At the r2SCAN+rVV10 level, the band of the C-H stretch of CH2 bonded to C and N (the higher in wavenumber of 2 such; 3 modes per cell) at the reacting site after the step Si-H* + Hf(NEtMe)4 → Si-Hf(NEtMe)3* + HNEtMe on H-terminated Si(111) (one H per surface Si atom) (cell area 1.2 nm²) (remark: not checked against measurements; this method's intensities are noisy on Si and Ge, and weak ones by twofold or more; the product may have lower forms) shows an infrared band strength per cell for out-of-plane polarisation of 3.6 km/mol.
At the r2SCAN+rVV10 level, the band of the Hf-N stretch of N bonded to two C and Hf (mixed with the rock of CH3 bonded to N; the higher in wavenumber of 2 such; one mode per cell) at the reacting site before the step O-H* + O-Hf(C5H5)(NMe2)2* → (O)2Hf(C5H5)(NMe2)* + HNMe2 (earlier: HfCp(NMe2)3 binds at O-H and loses NMe2 as HNMe2) on amorphous SiO2 surface model (OH coverage = 4.1 nm⁻²) (cell area 1.5 nm²) (remark: not checked against measurements; one small patch, and a learned potential made the glass) shows an infrared band strength per cell for out-of-plane polarisation of 2.1 km/mol.
According to r2SCAN+rVV10, the band of the N-N stretch of NH2 bonded to N (mixed with the skeletal bend at Mo bonded to four F and two N; one mode per cell) at the reacting site after the step N-MoF5* + N2H4 → N-MoF4(NHNH2)* + HF (earlier: MoF6 binds at N-H and loses F as HF; one surface proton had also moved) on β-Si3N4(0001) with 6.0 NH2/nm² and 6.0 NH/nm² (cell area 1.5 nm²) (remark: not checked against measurements; the product may have lower forms) has an infrared band strength per cell for out-of-plane polarisation of 1.8 km/mol.
According to GGA-PBEsol, the band of the skeletal bend at OH bonded to two Hf (mixed with the antisymmetric Hf-O stretch of OH bonded to two Hf; bend of OH bonded to two Hf; one mode per cell) at the reacting site before the step O-H* + HfCl4 → O-HfCl3* + HCl on hydroxylated m-HfO2(001) surface at a bridging OH coverage of 7.6 nm⁻² (cell area 1.1 nm²) (remark: not checked against measurements; less sure, as it couples to atoms that were held; rough, from few k-points) has an integrated IR absorption intensity per cell, summed over both in-plane polarisations of 330 km/mol.
At the rev-vdW-DF2 level, the band of the antisymmetric Hf-O stretch of O bonded to two Al and Hf (mixed with the skeletal bend at Al bonded to six O; one mode per cell) at the reacting site after the step O-H* + O-HfCl3* → (O)2HfCl2* + HCl (earlier: HfCl4 binds at O-H and loses Cl as HCl) on hydroxylated α-Al2O3(0001) with a bridging OH density of 15.3 nm⁻² (cell area 1.4 nm²) (remark: not checked against measurements; the product may have lower forms; less sure, as it couples to atoms that were held) shows an infrared band strength per cell for out-of-plane polarisation of 21 km/mol.